Compound & System & Theory & Remark & Result \\
\hline
Al(C$_{2}$H$_{5}$)$_{3}$Br* splitting into Al(C$_{2}$H$_{5}$)$_{2}$Br* and C$_{2}$H$_{5}$* on the (110) facet of D0₂₃-ZrAl$_{3}$, Al-terminated & - & RPBE//rev-vdW-DF2 & - & forward barrier E$_{a}$,fwd, referenced to the adsorbed reactant 0.38 eV \\
splitting of HCOOH* into HCO* and OH* on the (10-15) face of ruthenium with preadsorbed oxygen at 8.9 × 10¹⁴ cm⁻² & supercell area of 1.35 nm² & RPBE//rev-vdW-DF2 & the barrier may be too high, as the path starts above the reactants' lowest state; the layer rearranges into a higher form than its reference, and a lower one may exist; the search may have missed a lower arrangement of the layer & forward barrier E$_{a}$,fwd, referenced to the adsorbed reactant 1.59 eV; transition-state destabilization relative to the clean surface, both energies referenced to the gas (positive = less stable) 1.44 eV \\
the reaction MoBr4* → MoBr3* + Br* on Si-terminated tetragonal MoSi2(112) precovered with 6.5 Br per nm² & 1.24 nm² cell & optB88-vdW//rev-vdW-DF2 & the same calculation in rev-vdW-DF2 missed its lab check on clean surfaces' barriers; the surface itself rearranges; the layer has a lower arrangement that the search missed; the saddle has no imaginary mode on a rigid slab; the layer rearranges into a higher form than its reference, and a lower one may exist; getting through the layer probably has a higher barrier & forward barrier E$_{a}$,fwd, referenced to the adsorbed reactant 1.77 eV \\
reaction Rh(EtCp)(cod)* → Rh(cyclo[C(CHCH3)CHCHCHCH])(cod)* + H* on Rh(211) precovered with 11.2 H per nm² & 1.78 nm² cell, cod: 1,5-cyclooctadiene & optB88-vdW//rev-vdW-DF2 & the same calculation in rev-vdW-DF2 missed its lab check on clean surfaces' barriers; an adsorbate's ring lies on the surface, and has nearly left its metal & forward barrier E$_{a}$,fwd, referenced to the adsorbed reactant 0.74 eV \\
AlH(CH$_{3}$)$_{2}$* → Al(CH$_{3}$)$_{2}$* + H* step on Al-terminated RuAl(100) at a CH$_{3}$ precoverage of 6.5 nm⁻² & supercell area of 1.07 nm² & optB88-vdW//rev-vdW-DF2 & the same calculation in rev-vdW-DF2 missed its lab check on clean surfaces' barriers; the barrier may be too high, as the path starts above the reactants' lowest state; the layer rearranges into a higher form than its reference, and a lower one may exist & forward barrier E$_{a}$,fwd, referenced to the adsorbed reactant 1.57 eV; transition-state energy referenced to the vapour-phase reactant 0.38 eV; transition-state destabilization relative to the clean surface, both energies referenced to the gas (positive = less stable) 1.31 eV \\
the reaction Ir(hfac)(CO)2* → Ir(hfac)(CO)* + CO* on Ir(211) precovered with 5.5 H per nm² & 1.82 nm² cell, hfac: hexafluoroacetylacetonate & rev-vdW-DF2 & this method missed its lab check on clean surfaces' barriers & forward barrier E$_{a}$,fwd, referenced to the adsorbed reactant 0.04 eV; transition-state energy referenced to the vapour-phase reactant -2.86 eV; transition-state destabilization relative to the clean surface, both energies referenced to the gas (positive = less stable) 1.33 eV \\
SiClF$_{3}$(ads) → SiClF$_{2}$(ads) + F(ads) on Ti$_{5}$Si$_{3}$(0001) with mixed Si/Ti termination & - & optB88-vdW//rev-vdW-DF2 & the same calculation in rev-vdW-DF2 missed its lab check; the program warned about an electronic state; the barrier may be too low, as DFT didn't follow the whole path & forward barrier E$_{a}$,fwd, referenced to the adsorbed reactant 0.11 eV; transition-state energy referenced to the vapour-phase reactant -1.75 eV \\
hydrogen transfer from adsorbed Hf(CH$_{3}$) to the Si-terminated HfSi(210) surface (b < c < a setting) to form adsorbed Hf(CH$_{2}$) & - & r²SCAN+rVV10//rev-vdW-DF2 & the same calculation in rev-vdW-DF2 missed its lab check & forward barrier E$_{a}$,fwd, referenced to the adsorbed reactant 1.10 eV \\
dissociation of adsorbed WCl$_{5}$ into adsorbed WCl$_{4}$ and Cl on I-covered, Si-terminated tetragonal WSi$_{2}$(112) (5.6 I nm⁻²) & supercell area of 1.24 nm² & RPBE//rev-vdW-DF2 & the surface itself rearranges; the layer rearranges into a higher form than its reference, and a lower one may exist; the layer has a lower arrangement that the search missed; may include a further rebuilding of the surface; the reactant is unbound in this method, so this means little; the top lies below the separated reactants or products & forward barrier E$_{a}$,fwd, referenced to the adsorbed reactant -0.16 eV \\
Co(CO)$_{2}$* → Co(CO)* + CO* on the (110) face of CoAl, Al/Co-terminated, with 6.6 CO nm⁻² preadsorbed & supercell area of 0.91 nm² & RPBE//rev-vdW-DF2 & the program warned about an electronic state; the layer rearranges into a higher form than its reference, and a lower one may exist & forward barrier E$_{a}$,fwd, referenced to the adsorbed reactant 0.67 eV \\
reaction MoH2Cp2* → MoH2(cyclo[CCHCHCHCH])(Cp)* + H* on Mo(321) precovered with 10.8 H per nm² & supercell area of 1.67 nm² & optB88-vdW//rev-vdW-DF2 & the same calculation in rev-vdW-DF2 missed its lab check on clean surfaces' barriers; an adsorbate's ring lies on the surface, and has nearly left its metal & forward barrier E$_{a}$,fwd, referenced to the adsorbed reactant 0.45 eV \\
elementary step Al(dmap)(CH$_{3}$)* → Al(CH$_{3}$)* + dmap* on Ni$_{2}$Al$_{3}$(10-11) (Al termination) & dmap: 1-dimethylamino-2-propoxide & rev-vdW-DF2 & this method missed its lab check; DFT didn't follow the whole path & forward barrier E$_{a}$,fwd, referenced to the adsorbed reactant 0.94 eV \\
reaction Al(C2H5)(acac)* → Al(C2H5)* + acac* on Al/Cu-terminated η2-CuAl(001) (axes b < c < a) & acac: acetylacetonate & r²SCAN+rVV10//rev-vdW-DF2 & the same calculation in rev-vdW-DF2 missed its lab check & forward barrier E$_{a}$,fwd, referenced to the adsorbed reactant 1.96 eV \\
the reaction SiFI* → SiI* + F* on Co/Si-terminated CoSi2(110) & - & rev-vdW-DF2 & this method missed its lab check & forward barrier E$_{a}$,fwd, referenced to the adsorbed reactant 0.83 eV \\
dissociation of adsorbed COH into CO* and H* on Al-terminated NiAl(100) & - & RPBE//rev-vdW-DF2 & only an estimate, as no saddle converged & forward barrier E$_{a}$,fwd, referenced to the adsorbed reactant 1.04 eV \\
reaction Ir(C2H4)2(Cp)* → Ir(C2H4)2* + (Cp)* on Si-terminated IrSi(011) (axes b < a < c) & - & optB88-vdW//rev-vdW-DF2 & the same calculation in rev-vdW-DF2 missed its lab check; the barrier may be far too high, as the path may not begin at the reactant's lowest pose; DFT didn't follow the whole path & forward barrier E$_{a}$,fwd, referenced to the adsorbed reactant 0.62 eV; transition-state energy referenced to the vapour-phase reactant -1.07 eV \\
the reaction Cu(hfac)(cod)* → Cu(cyclo[CCH2CH2CHCHCH2CH2CH])(hfac)* + H* on Al-terminated θ-CuAl2(001) & cod: 1,5-cyclooctadiene, hfac: hexafluoroacetylacetonate & RPBE//rev-vdW-DF2 & a bond is so stretched that an adsorbate may be little more than its pieces; a lower path, on which other bonds change too, may exist; it probably has a faster way to split & forward barrier E$_{a}$,fwd, referenced to the adsorbed reactant 1.53 eV \\
reaction Ti(CH3CH(CH2)O)(CH3CH(CH3)O)3* → Ti(CH3CH(CH3)O)3* + CH3CH(CH2)O* on Si/Ti-terminated C54-TiSi2(131) (axes a < b < c) & - & rev-vdW-DF2 & this method missed its lab check; the saddle has no imaginary mode on a rigid slab & forward barrier E$_{a}$,fwd, referenced to the adsorbed reactant 0.10 eV \\